Calculated properties

Crystal & Method & Remark & Adsorption free energy in the harmonic approximation at 200 °C and 10 Pa [eV] & Adsorption free energy in the harmonic approximation at 300 °C and 10 Pa [eV] & Adsorption free energy in the harmonic approximation at 400 °C and 10 Pa [eV] \\
\hline
SiH3N(CH3)2/Mo(110) & r²SCAN+rVV10//rev-vdW-DF2 & the same calculation in rev-vdW-DF2 missed its lab check on binding energies; some starts fell apart, so it may be short-lived & -1.92 & -1.62 & -1.32 \\
H2O adsorbed on Ru(0001) & rev-vdW-DF2 & this method missed its lab check on binding energies & 0.44 & 0.65 & 0.85 \\